Computed values

| Formula | Space group | Functional | Remark | Magnetization M [μB per atom] |
|---|---|---|---|---|
| Ca₃Al₂Te₂O₁₂ | I4₁/acd, #142 | r2SCAN | - | 0.00 |
| Sr2Mg12Mn4Rh9Pd8 | R3m | r2SCAN+rVV10 | - | 0.01 |
| Mg₄Fe₈(PO₄)(SO₄)₇F₈ | P1, #1 | r2SCAN+U | the magnetic order is undecided | 0.02 |
| AgMg₁₁Ni₁₂O₂₄ | Cm, #8 | r2SCAN+U | the magnetic order is undecided | 0.10 |
| Sc₂NiCu₃ | R3̄m, #166 | r2SCAN | - | 0.00 |
| TlMg7Be8S16 | P-4 | r2SCANh | - | 0.00 |
| Hf5TiN6 | C2/m | r2SCAN | - | 0.00 |
| HgAl2S4 | Pc | r2SCAN+rVV10 | - | 0.00 |
| LiMgAlSi3As6 | Cc | r2SCAN | - | 0.00 |
| Na₂NbSbO₆ | P2₁/c, #14 | r2SCAN | - | 0.00 |
| KLa2AuO4 | P-3m1 | r2SCAN | - | 0.00 |
| VCuSi | P4/nmm | r2SCAN | - | 0.00 |
| Sr9B8O2N12S5 | C2 | r2SCAN+rVV10 | - | 0.00 |
| KAgCuSbS₄ | I4̄, #82 | HSE06+D3 | - | 0.00 |
| LaCo₂B₂ | I4/mmm, #139 | r2SCAN+rVV10 | - | 0.00 |
| MgMo₂O₇ | C2/c, #15 | r2SCAN | - | 0.00 |
| Tl₂Si₃O₇ | P4̄2₁m, #113 | r2SCAN | - | 0.00 |
| Sr₃RhSn₃ | C2/m, #12 | r2SCAN | - | 0.00 |
| Sn7Ge15IrSbO48 | P1 | r2SCANh | - | 0.00 |
| ordered Ba₀.₅Ca₁.₅Os₃Si₃ | P4mm, #99 | r2SCAN | - | 0.00 |
| Ce₄IrO₉ | Fmmm, #69 | r2SCAN | the magnetic order is undecided | 0.07 |
| AlGe8 | R-3m | r2SCAN | - | 0.00 |
| NaSr3GeSe3 | I-43m | r2SCAN | - | 0.00 |
| ScZr₂N₃ | P3̄m1, #164 | r2SCAN | - | 0.00 |
| Cs5Sc4O8 | Cmmm | r2SCAN+rVV10 | - | 0.00 |
| Lu₃C₂ | C2/m, #12 | r2SCAN | the magnetic order is undecided | 0.19 |
| 2H-NbS₂ | P6₃/mmc, #194 | optB86b-vdW | - | 0.00 |
| anti-bixbyite Mg₃P₂ | - | r2SCAN+rVV10 | - | 0.00 |
| Li6Be2O5 | C2 | r2SCAN | - | 0.00 |
| Hf₂Ti₄HgC₄Cl₃ | P3̄m1, #164 | PBEsol | - | 0.00 |
| CsUO3 | Pm-3m | r2SCAN | - | 0.00 |
| Hf₂Zr₂TiC₃N₂ | P6̄m2, #187 | r2SCAN | - | 0.00 |